* BaCa2Lu2O6 (space group Cmcm): r2SCAN meta-GGA volume 14.6 Å³ per atom